crystal  symmetry  system  functional  remark  result
AlFe2Si  Fm-3m  (1 1 0)-oriented surface, 7.9 Å thick film  DFT-PBEsol  doubtful  average nearest-neighbor distance 2.388 Å; film thickness measured between the outermost atomic centers 6.325 Å; minimum atomic pair distance r_min 2.373 Å
CdZnSeTe  R3m  (11-20)-oriented surface, 6.6 Å thick film  DFT-PBE  -  average nearest-neighbor distance 2.536 Å; film thickness measured between the outermost atomic centers 4.715 Å; minimum atomic pair distance r_min 2.406 Å
LiAlS2 (lithium aluminum disulfide)  R3m  (11-20)-oriented surface, 5.7 Å thick film  DFT-PBE  -  average nearest-neighbor distance 2.227 Å; film thickness measured between the outermost atomic centers 4.470 Å; minimum atomic pair distance r_min 2.118 Å
SnPtS2Se2  P2/m  sheet, 1 layer  rev-vdW-DF2  -  average nearest-neighbor distance 2.487 Å; thickness between the outermost atoms 3.147 Å; lattice parameter a 3.689 Å; b 6.369 Å
PbSnO2  R3m  (11-20) surface, 7.6 Å film  DFT-PBE  -  average nearest-neighbor distance 2.127 Å; film thickness measured between the outermost atomic centers 5.771 Å; minimum atomic pair distance r_min 2.083 Å
Ge4SSe2Te  -  nanosheet  DFT-PBE  -  average nearest-neighbor distance 2.532 Å; thickness between the outermost atoms 2.856 Å; lattice parameter a 3.991 Å; b 8.622 Å; mean Ge–neighbor distance (5 nearest neighbors) 2.877 Å
alpha-tantalum metal  -  (0 0 1)-oriented surface, 13.3 Å thick film  DFT-PBE  -  average nearest-neighbor distance 2.813 Å; film thickness measured between the outermost atomic centers 11.28 Å; minimum atomic pair distance r_min 2.760 Å
GaAl2Sb3  Imm2  (0 1 0)-oriented surface, 13.1 Å thick film  DFT-r2SCAN  -  average nearest-neighbor distance 2.662 Å; film thickness measured between the outermost atomic centers 11.45 Å; minimum atomic pair distance r_min 2.646 Å
Ge2BiSb3Te8  Pm  nanosheet, layer count 2  rev-vdW-DF2  -  average nearest-neighbor distance 2.981 Å; thickness between the outermost atoms 25.10 Å; average interlayer spacing 13.93 Å
beta-elemental tin  I4_1/amd  (0 0 1)-oriented surface, 11.3 Å thick film  DFT-PBE  -  average nearest-neighbor distance 3.014 Å; film thickness measured between the outermost atomic centers 9.527 Å; minimum atomic pair distance r_min 2.979 Å
Pd2Ni5  C2/m  (1 0 0)-oriented surface, 8.0 Å thick film  DFT-PBEsol  -  average nearest-neighbor distance 2.448 Å; film thickness measured between the outermost atomic centers 7.030 Å; minimum atomic pair distance r_min 2.405 Å
Cs2SiF6  Fm-3m  (110) surface, 6.3 Å film  DFT-r2SCAN  -  average nearest-neighbor distance 1.991 Å; film thickness measured between the outermost atomic centers 5.165 Å; minimum atomic pair distance r_min 1.679 Å